Simulation summary

Crystal  Symmetry  Functional  HfTeHI–HfSeHI mixing energy (R3m endmembers as reference) [meV atom⁻¹]
Hf2TeSeH2I2  Pm  RPA@r2SCAN  6.405